Simulation summary

Formula  Functional  Nearest-neighbour C_ads–Co_surf distance [Å]  Nearest-neighbour H_ads–Co_surf distance [Å]  Nearest-neighbour N_ads–Co_surf distance [Å]  C–H bond distance in the adsorbate [Å]  Largest C-N bond length inside the adsorbate [Å]  C-C bond length of the adsorbed species [Å]
CH3N(CH)CH2CN(CH2)CH3/Co(0001)  rev-vdW-DF2  1.88  1.77  2.00  1.18  1.47  1.52